{"compound": "V_O near the HfO₂/GaAs(001) interface (Ga-terminated GaAs)", "system": "3.5 Å into the amorphous HfO2 from interface 2, the lower cation-terminated (001) face of GaAs against HfO2, at a site bonded to 2 Hf", "method": "HISS", "remark": "one site in one model; shallow levels aren't counted; includes a wider rearrangement of the stack; the defect moves or rebonds away from this site; a lower structure may be missing", "charge state stable throughout the band gap of GaAs [e]": 2}
{"compound": "an As dangling bond (backed by two Ga and one Al) with O in place of the As near the interface of Al2O3 on As-terminated GaAs(001)", "system": "1.0 Å into the GaAs from interface 2, the lower As-terminated (001) face of GaAs against Al2O3", "method": "DFT-r2SCAN", "remark": "one site in one model; shallow levels aren't counted", "charge state stable throughout the band gap of GaAs [e]": 0.00}